DFT results

At the LAK on r2SCAN geometries level, 4H-SiC (P63mc) with Al on 0.781% of the C sites (3.8×10²⁰ cm⁻³) (periodic array of neutral dopants, site beside 4 Si (quasi-cubic), at the undoped r2SCAN lattice, site symmetry 3m, no spin-orbit coupling) (remark: not checked against measurements; another form is close in energy, and other methods may prefer it) shows a calculated mean energy of the majority-spin impurity band in the gap (above the valence band edge) of 0.95 eV, a calculated bottom of the majority-spin impurity band in the gap (above the valence band edge) of 0.72 eV, a calculated top of the majority-spin impurity band in the gap (above the valence band edge) of 1.12 eV, a filling of the majority-spin impurity band in the gap of 100 %, a share on Al of the majority-spin impurity band in the gap of 21 % and a share on Al's neighbors of the majority-spin impurity band in the gap of 30 %.
At the r2SCAN on r2SCAN+rVV10 geometries level, 2H-MoTe2 (P63/mmc) with a substitutional F_Te density of 5.4×10²⁰ cm⁻³ (2.08% of the Te sublattice) (bulk layered crystal, periodic array of neutral dopants, at the undoped r2SCAN+rVV10 lattice, site symmetry m, no spin-orbit coupling) (remark: not checked against measurements; another form is close in energy, and other methods may prefer it) shows a calculated mean energy of the majority-spin impurity band in the gap (above the valence band edge) of 0.22 eV, a calculated bottom of the majority-spin impurity band in the gap (above the valence band edge) of 0.20 eV, a calculated top of the majority-spin impurity band in the gap (above the valence band edge) of 0.25 eV, a filling of the majority-spin impurity band in the gap of 100 %, a share on F of the majority-spin impurity band in the gap of 4 % and a share on F's neighbors of the majority-spin impurity band in the gap of 52 %.
According to DFT (r2SCAN), In-substituted ZnTe (F-43m, 1.56% In occupancy on the Zn site, 2.8×10²⁰ cm⁻³) (periodic array of neutral dopants, at the undoped r2SCAN+rVV10 lattice, no spin-orbit coupling) (remark: not checked against measurements; its carriers are neither clearly free nor bound) has a calculated mean energy of the majority-spin impurity band in the gap (above the valence band edge) of 1.76 eV, a calculated bottom of the majority-spin impurity band in the gap (above the valence band edge) of 1.52 eV, a calculated top of the majority-spin impurity band in the gap (above the valence band edge) of 1.82 eV, a filling of the majority-spin impurity band in the gap of 94 %, a share on In of the majority-spin impurity band in the gap of 35 % and a share on In's neighbors of the majority-spin impurity band in the gap of 47 %.
At the LAK on r2SCAN geometries level, Sn-substituted InAs (F-43m, 1.56% Sn occupancy on the As site, 2.8×10²⁰ cm⁻³) (periodic array of neutral dopants, at the undoped r2SCAN+rVV10 lattice, no spin-orbit coupling) (remark: not checked against measurements; its carriers are neither clearly free nor bound; the valence band edge is ill-defined) shows a calculated mean energy of the majority-spin impurity band in the gap (above the valence band edge) of 0.08 eV, a calculated bottom of the majority-spin impurity band in the gap (above the valence band edge) of 0.03 eV, a calculated top of the majority-spin impurity band in the gap (above the valence band edge) of 0.16 eV, a filling of the majority-spin impurity band in the gap of 79 %, a share on Sn of the majority-spin impurity band in the gap of 16 % and a share on Sn's neighbors of the majority-spin impurity band in the gap of 14 %.